At the PBEsol level, Mo₃Cu₂Al₃ [P3m1, #156] shows a volume of 15.1 Å³/atom.